Calculated properties

TaTi3C4 (space group Pm-3m) was studied in rVV10, where its calculated energy gap equals 0.00 eV.
PdCoSi2 (space group P21/m, No. 11) was studied in PBE, where its electronic density of states near the Fermi level (within about 0.2 eV) equals 0.323 states/eV per atom.
Within PET-OMat-S (machine-learned potential), ZrGe3O8 (space group C222, No. 21) is found to have a mean atomic volume of 11.8 Å^3/atom.
MgCdZnO3 (space group P3m1, No. 156) (under biaxial strain of +1% in the (0001) plane, other dimensions fixed) was studied in MACE-MPA-0 (machine-learned potential), where its lowest Γ-point phonon frequency excluding acoustic modes (imaginary reported as negative) equals 34.48 cm^-1.
Within r2SCAN, RbBiO2 (space group R-3m, No. 166) is found to have a formation enthalpy of -1.32 eV per atom.
Within PBE, TiTaNb2N4 (space group P2/m) (at 2.5 GPa) is found to have a length of lattice vector a of 5.331 Å, a b-axis lattice constant of 3.084 Å, a length of lattice vector c of 5.372 Å, a volumetric mass density of 9.372 g cm⁻³, a mean nearest-neighbour distance of 2.159 Å and an average Ti-site bond length (6 nearest neighbors) of 2.136 Å.
Mg2Cl3Br (space group P-6m2, No. 187) was studied in PBEsol, where its mean atomic volume equals 26.4 Å^3/atom.
ZrMoCN (space group P3m1) (+3% shear strain between [0001] and [11-20]) was studied in MACE-MPA-0 (machine-learned potential), where its energy difference ΔE with respect to the unstrained lattice equals 2.618 meV/atom and its σ_shear equals 2.361 GPa.